DFT results

| compound | space group | case | method | result |
|---|---|---|---|---|
| AlGaZnO4 | R3m | - | DFT-PBE | directionally averaged hole effective mass (harmonic mean) 1.195 m₀ |
| HfWMo₂N₄ | No. 10 | - | DFT (r2SCAN) | cell volume per atom 10 Å³ per atom |
| Si₇Ge₄Sn₃ | No. 8 | - | optB88-vdW | average electron effective mass 0.14 m₀ |
| rock-salt HfN | No. 225 | at 2 GPa | PBEsol+SOC | average DOS within approximately ±0.2 eV of the Fermi level 0.295 states/eV per atom; average Fermi velocity 10.94 10⁵ m/s |
| ordered Ba₀.₅Sr₀.₅HfO₃ | No. 225 | - | DFT-PBE | lowest optical phonon frequency at Γ (imaginary shown as negative) -114.7 cm⁻¹ |
| CrPdOSe | No. 6 | uniaxial [100] strain of +3% | DFT (LDA) | average DOS within approximately ±0.4 eV of the Fermi level 0.673 states/eV per atom; maximum local spin moment 2.002 μB; E_strain 3.795 meV/atom; tension-positive uniaxial stress 3.020 GPa |
| ordered Ge₁.₅Si₁.₅N₄ | No. 146 | (0001)-plane biaxial strain: +1.5% | PET-OMat-S (machine-learned potential) | E_strain 7.181 meV/atom; direction-averaged in-plane stress σip (positive for tension) 7.112 GPa |
| CaFe2HfO6 | R32 | - | DFT-PBEsol | net magnetic moment μ 0.6 μB/atom |